DFT results

(11$\bar{2}$0) HfTaVC$_{2}$ surface (R3m), 6.2 Å film by HSE03 -> electron work function 3.32 eV